RPBE on r2SCAN geometries gives Co diffusion via vacancies in zirconium disilicide [Cmcm, #63] (substitutional on the Zr site, bound to V_Zr, lattice parameters c < a < b) (remark: not checked against measurements; activation energies built on it missed their lab check) a migration barrier (along [100]) of 3.45 eV, a upper bound on the migration barrier (within the (010) plane) of 3.57 eV, a upper bound on the migration barrier (in all three dimensions) of 4.90 eV and a top of the highest hop in which the guest moves (above the lowest guest-vacancy pair) of 2.40 eV.
RPBE on r2SCAN geometries gives Ge diffusion via vacancies in hafnium carbide [Fm-3m, #225] (occupying the C lattice site, associated with a missing C atom) (remark: not checked against measurements; activation energies built on it missed their lab check) a migration barrier (in all three dimensions) of 3.24 eV and a top of the highest hop in which the guest moves (above the lowest guest-vacancy pair) of 3.24 eV.
RPBE gives diffusion of the pair of substitutional Cu and a vacancy on Ta sites along the (10-13) twin boundary in WC-type TaN (remark: not checked against measurements) a migration barrier (along [1-210]) of 2.19 eV and a migration barrier (along [30-3-2]) of 4.71 eV.
RPBE on r2SCAN geometries gives Li diffusion via vacancies in ditungsten carbide [P-31m, #162] (occupying the W lattice site, associated with a missing W atom) (remark: not checked against measurements; activation energies built on it missed their lab check) a migration barrier (along [001]) of 3.15 eV, a upper bound on the migration barrier (in all three dimensions) of 3.18 eV and a top of the highest hop in which the guest moves (above the lowest guest-vacancy pair) of 1.17 eV.
DFT (r2SCAN) gives Ta diffusion via vacancies in zirconium carbide [Fm-3m, #225] (occupying the Zr lattice site, associated with a missing Zr atom) (remark: not checked against measurements; a lower path may be missing; activation energies built on it missed their lab check) a migration barrier (in all three dimensions) of 5.56 eV and a top of the highest hop in which the guest moves (above the lowest guest-vacancy pair) of 5.56 eV.
RPBE on r2SCAN geometries gives Zn migration by the vacancy mechanism in MoP [P-6m2] (on P's site, paired with a vacancy of P) (remark: not checked against measurements; activation energies built on it missed their lab check) a migration barrier (within the (001) plane) of 1.82 eV, a upper bound on the migration barrier (in all three dimensions) of 4.27 eV and a top of the highest hop in which the guest moves (above the lowest guest-vacancy pair) of 1.28 eV.
optB86b-vdW on r2SCAN geometries predicts that Hf diffusion via vacancies in Al3Ni2 [P-3m1, #164] (occupying the Al lattice site, associated with a missing Al atom) (remark: not checked against measurements; an upper bound; activation energies built on it missed their lab check) has a migration barrier (within the (001) plane) of 1.17 eV, a upper bound on the migration barrier (in all three dimensions) of 1.49 eV and a top of the highest hop in which the guest moves (above the lowest guest-vacancy pair) of 0.59 eV.
DFT (PBEsol) predicts that diffusion of the pair of substitutional Al and a vacancy on Ti sites along the Σ11 (113)[1-10] symmetric tilt grain boundary in rock-salt TiN (remark: not checked against measurements) has a migration barrier (along [33-2]) of 3.00 eV.
DFT (r2SCAN) gives Al diffusion via vacancies in nickel disilicide [Fm-3m, #225] (occupying the Si lattice site, associated with a missing Si atom) (remark: not checked against measurements; an upper bound; activation energies built on it missed their lab check) a migration barrier (in all three dimensions) of 1.42 eV and a top of the highest hop in which the guest moves (above the lowest guest-vacancy pair) of 1.20 eV.
RPBE predicts that diffusion of the pair of substitutional Cl and a vacancy on Sc sites along the Σ5 (210)[001] symmetric tilt grain boundary in L12 Al3Sc (remark: not checked against measurements; a path might leave an antisite behind; a lower path may exist) has a migration barrier (along [001]) of 1.74 eV.
DFT (r2SCAN) predicts that interstitial Pt (Pt_i) diffusion in hexagonal lanthana (path: the lowest for long-range travel within one plane, charge 0) (remark: not checked against measurements) has a migration barrier of 1.05 eV.